Computed values

DD-r2SCAN run on C (Fd-3m), Re on C's site, net spin 2 μB at charge +1 and 1 μB at charge 0 finished: (1+/0) charge transition level above the VBM = 1.74 eV, (1+/0) charge transition level below the CBM = 3.85 eV
DD-r2SCAN run on α-quartz silicon dioxide, oxygen interstitial complexed with a sulfur dopant on an oxygen site (O_i–S_O), lowest-energy structure taken separately for each charge (remark: not checked against measurements) finished: (0/2-) charge transition level above the VBM = 6.95 eV, pressure coefficient of the (0/-2) charge transition level with respect to the valence band edge = 59 meV/GPa, linear pressure coefficient of E_CBM − ε(0/-2) = 70 meV/GPa
r2SCAN with HSE06 band edges run on luzonite-type AlGa₃As₄, bromine on the arsenic site, an ordered alloy finished: (2+/0) charge transition level above the VBM = 1.39 eV, (2+/0) charge transition level below the CBM = 0.28 eV
HSE06 run on monoclinic HfO2 (P21/c), Si on Hf's site next to W on Hf's site, in its lowest form at each charge (remark: not checked against measurements) finished: (2+/1+) charge transition level above the VBM = 3.16 eV, pressure coefficient of the (+2/+1) charge transition level with respect to the valence band edge = 8 meV/GPa, linear pressure coefficient of E_CBM − ε(+2/+1) = -8 meV/GPa
r2SCAN with HSE06 band edges run on MgZn3Se4 (P-43m), Ni on Mg's site, an ordered alloy (remark: less sure for a partly filled d or f shell; the host's gap may be too narrow; this method missed its lab check) finished: (1+/0) charge transition level above the VBM = 0.49 eV, (1+/0) charge transition level below the CBM = 2.15 eV, (0/1-) charge transition level above the VBM = 2.04 eV, (0/1-) charge transition level below the CBM = 0.60 eV
HSE06 run on IGZO (P2/m, No. 10), nitrogen dopant on an oxygen site complexed with a lithium dopant on a zinc site (N_O–Li_Zn), ordered cation arrangement, O site bonded to 2 Ga and 2 Zn at 2.03 Å on average, net magnetization 1 μB (q = +1), 0 μB (q = 0) (remark: one charge is never the lowest (negative U)) finished: (1+/0) charge transition level above the VBM = 1.59 eV, (1+/0) charge transition level below the CBM = 1.43 eV
DD-r2SCAN run on wurtzite AlN (P63mc), vacancy of Al next to a vacancy of N, net spin 1 μB at charge +1 and 0 μB at charge 0, in a metastable form at charge 0 finished: (1+/0) charge transition level above the VBM = 2.29 eV, (1+/0) charge transition level below the CBM = 4.36 eV
DD-RSH-CAM run on HZO (P2_1, No. 4), platinum dopant on a hafnium site (Pt_Hf), alloy with an ordered atomic arrangement (remark: spin-orbit coupling matters here, and is left out; less sure for a partly filled d or f shell) finished: (2-/4-) charge transition level above the VBM = 4.75 eV, (2-/4-) charge transition level below the CBM = 1.97 eV
DD-RSH-CAM run on tetragonal barium titanium oxide, lithium dopant on a barium site (Li_Ba) (remark: the perfect host is probably unstable at 0 K; this method missed its lab check) finished: (1+/1-) charge transition level above the VBM = 1.26 eV, (1+/1-) charge transition level below the CBM = 3.06 eV
HISS run on zinc blende gallium(III) arsenide, hydrogen interstitial defect complexed with antisite gallium on the arsenic sublattice (H_i–Ga_As), μ_tot(q = +1) = 0 μB, μ_tot(q = 0) = 1 μB (remark: the spin is unsure; this method missed its lab check) finished: (1+/0) charge transition level above the VBM = 0.34 eV, (1+/0) charge transition level below the CBM = 1.38 eV
HSE06 run on corundum (aluminium oxide), germanium dopant on an aluminum site complexed with a carbon dopant on an oxygen site (Ge_Al–C_O), lowest-energy structure taken separately for each charge (remark: not checked against measurements) finished: (0/1-) charge transition level above the VBM = 4.43 eV, pressure coefficient of the (0/-1) charge transition level with respect to the valence band edge = 13 meV/GPa, linear pressure coefficient of E_CBM − ε(0/-1) = 38 meV/GPa
DD-r2SCAN run on rutile GeO2 (P42/mnm), Al on Ge's site next to Al on Ge's site, in its lowest form at each charge (remark: not checked against measurements) finished: (0/1-) charge transition level above the VBM = 0.89 eV, pressure coefficient of the (0/-1) charge transition level with respect to the valence band edge = -6 meV/GPa, linear pressure coefficient of E_CBM − ε(0/-1) = 59 meV/GPa
r2SCAN with HSE06 band edges run on B-niobia (C2/c, No. 15), cobalt dopant on a niobium site (Co_Nb) (remark: less sure for a partly filled d or f shell; a charge may not be stable; the host's gap is unsure; this method missed its lab check) finished: (0/1-) charge transition level above the VBM = 1.70 eV, (0/1-) charge transition level below the CBM = 2.36 eV, (1-/2-) charge transition level above the VBM = 1.77 eV, (1-/2-) charge transition level below the CBM = 2.29 eV
r2SCAN with HSE06 band edges + a hydrogenic model with r2SCAN's band mass run on MgZn7Se8 (F-43m, No. 216), yttrium dopant on a zinc site (Y_Zn), ordered compound, not a random alloy, Wyckoff site 4b, 4 × Se at d_avg = 2.47 Å (remark: the host's gap may be too narrow; this method missed its lab check) finished: (1+/0) charge transition level above the VBM = 2.47 eV, (1+/0) charge transition level below the CBM = 0.02 eV
r2SCAN+rVV10 run on single potassium atom adsorbed on a suspended GaSe monolayer (remark: depends on the cell's size; such values missed their lab check) finished: (0/1-) charge transition level above the VBM = 2.27 eV, (0/1-) charge transition level below the CBM = 0.32 eV, (0/-1) charge transition level relative to the vacuum level = -3.81 eV
r2SCAN+rVV10 with HSE06 band edges run on Ge4SeS3 (P-1), interstitial Cr, an ordered alloy (remark: a lower state may be missing; less sure for a partly filled d or f shell) finished: (2+/1+) charge transition level above the VBM = 0.56 eV, (2+/1+) charge transition level below the CBM = 1.05 eV, (1+/0) charge transition level above the VBM = 0.99 eV, (1+/0) charge transition level below the CBM = 0.63 eV, (0/1-) charge transition level above the VBM = 1.34 eV, (0/1-) charge transition level below the CBM = 0.28 eV
HSE06 run on calcium adatom on a free-standing trigonal-prismatic (2H) WSe2 monolayer (remark: such values missed their lab check) finished: (2+/1+) charge transition level above the VBM = 0.24 eV, (2+/1+) charge transition level below the CBM = 1.84 eV, (+2/+1) charge transition level relative to the vacuum level = -5.24 eV, (1+/0) charge transition level above the VBM = 1.48 eV, (1+/0) charge transition level below the CBM = 0.59 eV, (+1/0) charge transition level relative to the vacuum level = -3.99 eV
HSEsol run on hexagonal gallium(III) nitride, hydrogen interstitial defect complexed with a lithium dopant on a gallium site (H_i–Li_Ga), lowest-energy structure taken separately for each charge (remark: not checked against measurements) finished: (0/1-) charge transition level above the VBM = 0.53 eV, pressure coefficient of the (0/-1) charge transition level with respect to the valence band edge = -6 meV/GPa, linear pressure coefficient of E_CBM − ε(0/-1) = 43 meV/GPa
DD-RSH-CAM run on zirconium orthosilicate (I4_1/amd, No. 141), sodium dopant on a silicon site (Na_Si) finished: (3+/1+) charge transition level above the VBM = 2.08 eV, (3+/1+) charge transition level below the CBM = 5.92 eV, (1+/0) charge transition level above the VBM = 2.66 eV, (1+/0) charge transition level below the CBM = 5.33 eV
HSE06 run on 4H-silicon carbide (P6_3mc, No. 186), magnesium dopant on a silicon site complexed with an aluminum dopant on a silicon site (Mg_Si–Al_Si), lowest-energy structure taken separately for each charge (remark: the spin is unsure; the pair may not be bound; its two charges lie on unlike sites or axes; not checked against measurements) finished: (1-/2-) charge transition level above the VBM = 1.05 eV, pressure coefficient of the (-1/-2) charge transition level with respect to the valence band edge = 2 meV/GPa, linear pressure coefficient of E_CBM − ε(-1/-2) = 0 meV/GPa
HSE06 run on Al4Sb3As (P-43m), interstitial Cu, an ordered alloy (remark: a lower state may be missing; spin-orbit coupling matters here, and is left out; less sure for a partly filled d or f shell; this method missed its lab check) finished: (1+/0) charge transition level above the VBM = 1.26 eV, (1+/0) charge transition level below the CBM = 0.17 eV
HISS run on baddeleyite (zirconium oxide), gold dopant on a zirconium site (Au_Zr), μ_tot(q = 0) = 1 μB, μ_tot(q = -1) = 0 μB (remark: one charge is never the lowest (negative U); this method missed its lab check) finished: (0/1-) charge transition level above the VBM = 1.67 eV, (0/1-) charge transition level below the CBM = 4.46 eV
r2SCAN with HSE06 band edges run on rhombohedral LaAlO3 (R-3c), interstitial Ag (remark: a lower state may be missing; less sure for a partly filled d or f shell; r2SCAN misplaces the host's 4f levels; the host's gap may be too narrow) finished: (3+/2+) charge transition level above the VBM = 1.19 eV, (3+/2+) charge transition level below the CBM = 4.13 eV, (2+/1+) charge transition level above the VBM = 1.81 eV, (2+/1+) charge transition level below the CBM = 3.51 eV
r2SCAN+rVV10 on r2SCAN geometries run on one excess W atom in amorphous carbon hydrogenated to 36 at.% H, ensemble mean over amorphous models, lowest-energy site in each (remark: not checked against measurements; the glass is a bond-switching model; an electronic state is unsure) finished: (1+/0) charge transition level above the VBM = 0.12 eV